Computed values

Crystal  Functional  Remark  Result
P63/mmc Cr2AlC(0001) on C2/m As2Te3(001)  r2SCAN+rVV10  this method failed a lab check: work of separation  work of separation 3.07 J/m²
germanium monosulfide (100) (Pnma) deposited on boron arsenide (110) (F-43m)  r2SCAN+rVV10  -  work of separation 0.84 J/m²; shortest distance across 1.91 Å; interface dipole -0.66 eV